Calculated properties

- Zr2N2O in I4/mmm, at 3 GPa: LDA lowest optical phonon frequency at Γ (imaginary shown as negative) 135.6 cm⁻¹